{"formula": "surface reaction MoOCl3_ads → MoCl3_ads + O_ads on Mo(110) with 7.1 × 10¹⁴ cm⁻² of preadsorbed CH3", "case": "1.12 nm² surface supercell", "xc": "optB88-vdW//rev-vdW-DF2", "remark": "the same calculation in rev-vdW-DF2 missed its lab check on clean surfaces' barriers; the saddle has no imaginary mode on a rigid slab; the layer rearranges into a higher form than its reference, and a lower one may exist; further bonds break past the saddle", "apparent activation energy relative to the gas-phase reactant [eV]": -2.13, "transition-state destabilisation relative to the clean surface, both energies referenced to the gas (positive = less stable) [eV]": 2.62}
{"formula": "HCOOH* → COOH* + H* on Cp-precovered Ru(0001) (1.3 Cp/nm²)", "case": "1.59 nm² surface supercell", "xc": "rev-vdW-DF2", "remark": "this method missed its lab check on clean surfaces' barriers; any barrier to entering the layer is left out", "apparent activation energy relative to the gas-phase reactant [eV]": -0.57}
{"formula": "elementary step HCOOH(ad) → CHOH(ad) + O(ad) on acac-modified Rh(211) (ligand density 1.7 nm⁻²)", "case": "1.78 nm² cell, acac: acetylacetonate", "xc": "rev-vdW-DF2", "remark": "this method missed its lab check on clean surfaces' barriers; any barrier to entering the layer is left out", "apparent activation energy relative to the gas-phase reactant [eV]": -0.01}
{"formula": "reaction Ir(C2H4)2(Cp)* → Ir(cyclo[CCHCHCHCH])(C2H4)2* + H* on Ir(111) precovered with 1.9 (Cp) per nm²", "case": "1.61 nm² surface supercell", "xc": "RPBE//rev-vdW-DF2", "remark": "the layer has a lower arrangement that the search missed; the barrier may be too high, as the path starts above the reactants' lowest state; any barrier to entering the layer is left out", "apparent activation energy relative to the gas-phase reactant [eV]": 1.15}
{"formula": "SiH3Cl* dissociation into SiH3* and Cl* on the Si-terminated (112) surface of tetragonal MoSi2 with 5.6 preadsorbed I atoms per nm²", "case": "1.24 nm² surface supercell", "xc": "rev-vdW-DF2", "remark": "this method missed its lab check on clean surfaces' barriers; the barrier may be too high, as the path starts above the reactants' lowest state; the surface itself rearranges; the layer rearranges into a higher form than its reference, and a lower one may exist; the search may have missed a lower arrangement of the layer", "apparent activation energy relative to the gas-phase reactant [eV]": 1.24}
{"formula": "the reaction Al(CH3CH(CH2)CH3)3* → Al(CH3CH(CH2)CH3)2* + CH3CH(CH2)CH3* on Al-terminated θ-CuAl2(001) precovered with 2.7 (Cp) per nm²", "case": "1.83 nm² cell", "xc": "RPBE//rev-vdW-DF2", "remark": "the barrier may be too high, as the path starts above the reactants' lowest state; a lower path, on which other bonds change too, may exist", "apparent activation energy relative to the gas-phase reactant [eV]": 2.78}